Computed values

Cu5Si [P-62m] was studied in PET-MAD-S 1.6 (machine-learned potential), where its volume equals 11.5 Å³/atom.